First-principles data

When ordered Cd0.25Zn0.75Te (P-43m, #215) is calculated with HSE06 + SOC, the n_i(900 K) is 3.4e+14 per cm³.
We ran r²SCAN + SOC on Bi2Ba4O (P21/m, #11) (remark: The undoped crystal's own electrons and holes change the coefficient by 10 μV/K or more up to 10¹⁸ per cm³ at 600 K and up to 10¹⁹ at 900 K, and the second set's often at heavier doping and lower temperature too. Those values hang on the gap, and on giving electrons and holes the same relaxation time. r2SCAN usually makes a gap too narrow. HSE06 gives these bands a gap of 0.61 eV) and found that its Seebeck coefficient α at 300 K without doping is -273 μV/K, its Seebeck coefficient α at 600 K without doping is -135 μV/K and its Seebeck coefficient α at 900 K without doping is -95 μV/K.
When Cd2Ru2O7 (Fd-3m) is calculated with r2SCAN meta-GGA, the calculated energy band gap is 0.48 eV.
When electrons in Bi2BaF12 (P-1, #2) is calculated with r²SCAN + SOC, the thermopower at 600 K for a doping level of 1e+18 cm⁻³ is -580 μV/K, the thermopower at 600 K for a doping level of 1e+19 cm⁻³ is -383 μV/K, the thermopower at 600 K for a doping level of 1e+20 cm⁻³ is -194 μV/K and the thermopower at 600 K for a doping level of 1e+21 cm⁻³ is -50 μV/K.